First-principles data

rev-vdW-DF2//r2SCAN+rVV10 predicts that the reaction [C4H4N]* + HfCl4 → Cl* + [C4H4N]HfCl3* at a full inhibitor layer of pyrrole (bound by pyrrole → C4H4N* + ½ H2; 4.0 per nm²) on clean Cu(111) surface (supercell area of 1.48 nm²) (remark: not checked against measurements) has a reaction energy from the separated reactants to the adsorbed products of -1.79 eV.
rev-vdW-DF2//r2SCAN+rVV10 predicts that the etch step (*O)2(*SiH)SiH + F2(g) → (*O)2SiHF + *SiHF (F2 breaking the Si-Si dimer bond; O inserted in two of its back bonds) on dimer-reconstructed Si(100)-(2×1) surface with each dimer atom capped by one H (cell area 1.18 nm²) (remark: not checked against measurements) has an energy of the product relative to the separated reactants of -8.30 eV and a ΔE_rxn (separated reactants → product, most favourable site found) of -8.36 eV.
rev-vdW-DF2 predicts that CH₃CNHCH₃(ads) → CH₃CNHCH₂(ads) + H(ads) on the Ru(101̄5) surface (remark: not checked against measurements) has a reaction energy with each species adsorbed separately of -0.30 eV.
r2SCAN+rVV10 predicts that the reaction aniline → C6H6N* + H* (by C-H scission) on clean Mo(110) surface (supercell area of 1.12 nm²) (remark: not checked against measurements) has a reaction energy from the separated reactants to the adsorbed products of -3.48 eV.